Crystal & Symmetry & System & Theory & Result \\
\hline
Ga2AlAsTe3 (010) & #8 & 10.2 Å film & PBEsol & ionization potential 4.9 eV \\
strontium platinum arsenide (SrPt2As2) & #14 & (001) surface, 13.3 Å film & r2SCAN & surface energy 0.7 J/m² \\
Ga2AlB2As5 & R3m & - & PBEsol & bulk modulus 86 GPa \\
Mg5Pt6Al intermetallic & #71 & Ni_Pt center (13-fold site), 1 in 12 & PET-OMat-S (machine-learned potential) & substitution energy 1.2 eV \\